16H polytype of cadmium iodide [#186], two-dimensional structure, number of layers: 1 by rVV10 → ionisation energy 6.41 eV
tetragonal SrCuSF(100) [#129], 13.6 Å thick film by r2SCAN+D4 → ionisation energy 3.70 eV
orthorhombic ordered RbCl0.2I0.8(010) [#71], 10.8 Å thick film by WC → ionisation energy 5.18 eV
ZnTe [P6422], (11-20) surface, 5.0 Å film by HISS → ionisation energy 5.59 eV; vs lab value: ZnTe (phase not stated): ionisation energy = 5.76 eV (photothreshold)
Cs2K2HgSb2 [R-3m], (11-20) surface, 12.2 Å film by TM → ionisation energy 2.76 eV
triclinic magnesium titanate (MgTiO3) [#2], (010) facet, 9.7 Å thick film by PBEsol+U → ionisation energy 7.13 eV
Tl2ZrBr6 [C2/m], (110) surface, 11.9 Å film by DFT (PBEsol) (remark: doubtful: the cells may differ in a second way, such as a distortion that only some of them made, so their differences needn't come from the stated change) → ionisation energy 6.60 eV
monoclinic CoAlCl6 [#5], two-dimensional structure, number of layers: 1 by HLE17 → ionisation energy 9.27 eV
InGaN2 [Pmc21], (100) surface, 8.3 Å film by r2SCAN+SOC → ionisation energy 5.50 eV
monoclinic SrAg2Te2(001) [#15], 10.1 Å thick film by HISS → ionisation energy 5.43 eV
trigonal ScAl5N6(10-10) [#157], 4.8 Å thick film by r2SCAN meta-GGA → ionisation energy 5.81 eV
iron metagermanate clinopyroxene(001) [#15], 10.0 Å thick film by EV93 → ionisation energy 4.11 eV
monoclinic LaScNiS3(010) [#11], 7.5 Å thick film by r2SCAN meta-GGA → ionisation energy 3.97 eV
BaScAuTe3 [P21/m], (001) surface, 9.6 Å film by DFT (PBEsol) → ionisation energy 4.81 eV
monoclinic Cu2CdSiS3Se(010) [#8], 7.7 Å thick film by HISS → ionisation energy 6.91 eV
monoclinic Ge5Si(100) [#11], H-terminated 13.8 Å slab by MS1 → ionisation energy 4.69 eV
monoclinic CsZnI3(001) [#12], 12.3 Å thick film by DFT (PBEsol) → ionisation energy 5.67 eV
monoclinic MgV2Cl6 [#12], two-dimensional structure, thickness of 2 layers by rVV10 (remark: not the ground state) → ionisation energy 4.89 eV
InGa4PAs4 [Imm2], (010) surface, 6.0 Å film by PBEsol+D3 → ionisation energy 4.93 eV
In2GaP2As [I-4m2], (100) surface, 6.1 Å film by HSE06 hybrid DFT → ionisation energy 5.39 eV
monoclinic SrLaCuSe3(010) [#11], 6.2 Å thick film by r2SCAN meta-GGA → ionisation energy 4.31 eV
cubic lithium hexahydridoplatinate(IV) (Li2PtH6) [#225], (111) facet, 11.4 Å thick film by TASK → ionisation energy 6.63 eV
orthorhombic zinc diphosphide (ZnP2) [#33], (100) facet, 18.4 Å thick film by HSE06 hybrid DFT → ionisation energy 5.38 eV
ScAgSnS3 [Cmcm], (010) surface, 20.5 Å film by DFT (PBEsol) → ionisation energy 5.10 eV
Hf2SnS5Se, substitutional zirconium impurity at the hafnium site (next to 6 S) in a sheet, 1 of 6 replaced by DFT-LDA (remark: doubtful) → ionisation energy 6.48 eV
trigonal RbNiInCl6(11-20) [#149], 6.3 Å thick film by SOGGA → ionisation energy 6.31 eV
rhombohedral barium hexafluoronickelate(IV) (BaNiF6) [#166], (11-20) facet, 7.3 Å thick film by HSE06 hybrid DFT → ionisation energy 10.57 eV
trigonal MgAgCl3(10-10) [#162], 22.7 Å thick film by r2SCAN meta-GGA → ionisation energy 7.50 eV
hexagonal lanthanum scandate (LaScO3) [#187], (11-20) facet, 14.8 Å thick film by DFT (PBEsol) → ionisation energy 4.83 eV
monoclinic FeSeS(010) [#14], 11.0 Å thick film by HISS (remark: doubtful: the k-points may have missed a band edge, or a crossing of bands) → ionisation energy 6.08 eV
tetragonal InAl4PSb4(100) [#82], 19.2 Å thick film by HSE06 hybrid DFT → ionisation energy 5.32 eV
trigonal RbLiHgF6(11-20) [#149], 8.1 Å thick film by r2SCAN meta-GGA (remark: doubtful: the smearing may have much effect on the result) → ionisation energy 7.96 eV